Calculated properties

LDA gives monoclinic LaLu2YO6 (space group Pm, #6) a hole eff. mass (directional harmonic avg.) of 0.975 m0 and a La3YO6–Lu3YO6 mixing energy (Pm endmembers as reference) of 27.35 meV/atom.

LDA predicts that the (11-20) surface of InBAs2 (space group R3m) (7.5 Å film) has a specific surface energy of 0.29 J/m^2.